With r2SCAN+rVV10, we obtain for tetragonal Tl₄SrSe₃ in #140 a hole effective mass in the heaviest direction of 0.33 m₀, a vertical energy spacing from the valence band edge to the next band below of 1.04 eV, a smallest vertical gap to the next band up among states near the conduction band edge of 0.64 eV, a smallest separation ΔE_min to the next band for near-edge hole states of 0.85 eV, a larger of the average electron and hole effective masses of 0.21 m₀ and a contrast between electron and hole directions of 1.4.
Calculations on monoclinic CsLaGeTe₄ in #4 with r2SCAN+rVV10 yield a hole effective mass in the heaviest direction of 5.68 m₀, a valence-band DOS effective mass of 1.22 m₀, a vertical energy spacing from the valence band edge to the next band below of 0.14 eV and a smallest separation ΔE_min to the next band for near-edge hole states of 0.05 eV.
Calculations on rhombohedral Lu₂CCl₂ in #166 with r2SCAN+D4 (remark: or more) yield a hole effective mass in the heaviest direction of 50 m₀.
With DFT-r2SCAN, we obtain for monoclinic niobium pentoxide in #5 a hole effective mass in the heaviest direction of 4.43 m₀, a vertical energy spacing from the valence band edge to the next band below of 1.10 eV, a smallest vertical gap to the next band up among states near the conduction band edge of 0.89 eV, a smallest separation ΔE_min to the next band for near-edge hole states of 0.94 eV and a Nv*K* (electrons) of 2.2.